Computed values

r²SCAN predicts that Bi3WO7 (C2) has a total magnetic moment per atom of 0.0 μB per atom.
r²SCAN gives Nb5Ge (Cmmm) a total magnetic moment per atom of 0.0 μB per atom.
r²SCAN gives Zr48IrSi15 (P1) a total magnetic moment per atom of 0.0 μB per atom.
r2SCANh predicts that MgZn7Te8O32 (C2) has a total magnetic moment per atom of 0.0 μB per atom.
r2SCAN+rVV10 gives LiSmSe2 (I4_1/amd) (remark: 4f moments left out) a total magnetic moment per atom of 0.0 μB per atom.
r2SCANh predicts that Ruddlesden-Popper Ba2SnO4 has a total magnetic moment per atom of 0.0 μB per atom.
r²SCAN predicts that Zr2NbC2 (C2/m) has a total magnetic moment per atom of 0.0 μB per atom.
r²SCAN gives Cu3O2 (R-3m) a total magnetic moment per atom of 0.2 μB per atom.
r²SCAN predicts that Ba8Sr7RuO2(O2)15 (P1) (remark: the magnetic order is undecided) has a total magnetic moment per atom of 0.0 μB per atom.
r2SCANh gives ZrSn15S32 (R-3m) a total magnetic moment per atom of 0.0 μB per atom.
r²SCAN predicts that Sc3Hf3N5 (Cm) has a total magnetic moment per atom of 0.0 μB per atom.
GGA-PBEsol predicts that V2IrB2 (Pnnm) has a total magnetic moment per atom of 0.0 μB per atom.
r²SCAN predicts that Sc3AsTe3 (P21/m) has a total magnetic moment per atom of 0.0 μB per atom.
r2SCANh gives Ag16AlB15Se32 (I-4) a total magnetic moment per atom of 0.0 μB per atom.
r²SCAN gives Mn3MoSe6 (R-3) a total magnetic moment per atom of 0.9 μB per atom.
rev-vdW-DF2 gives hexagonal Bi2Ge2Te5 a total magnetic moment per atom of 0.0 μB per atom.
HSE06+D3 predicts that Li3PS4 (I-42m) has a total magnetic moment per atom of 0.0 μB per atom.
r2SCANh predicts that SnGe11N16 (Pm) has a total magnetic moment per atom of 0.0 μB per atom.
r²SCAN gives YRu2SiC (Cmcm) a total magnetic moment per atom of 0.0 μB per atom.
r²SCAN gives Ca24Mg7SnO32 (Fmmm) a total magnetic moment per atom of 0.0 μB per atom.
GGA-PBEsol gives Y2SbS (Pnma) a total magnetic moment per atom of 0.0 μB per atom.
r2SCAN+rVV10 predicts that Be2(BO3)(OH)·H2O (P1) has a total magnetic moment per atom of 0.0 μB per atom.
r²SCAN predicts that MnCo5 (P-3m1) has a total magnetic moment per atom of 2.1 μB per atom.
r2SCAN+rVV10 predicts that Cu2MgGeSe4 (I-42m) has a total magnetic moment per atom of 0.0 μB per atom.